First-principles data

BeCdZn₂S₄ (beryllium cadmium zinc sulfide) (R3m, no. 160)
functional: MGGAC
mean electron effective mass: 0.28 electron masses

LuMoO₄Br (P-1, no. 2), uniaxially strained by +1.6% along [001], zero transverse strain
functional: r2SCAN+SOC
calculated smallest direct gap: 2.675 eV

GaAlPSb (P3m1, no. 156)
functional: GGA-PBEsol
remark: doubtful: the gap is so narrow that the bands may be inverted
mean electron effective mass: 0.19 electron masses

GeSi₄C (Cm, no. 8)
functional: r²SCAN
density of states within about 0.2 eV of the Fermi level: 0.048 states/eV per atom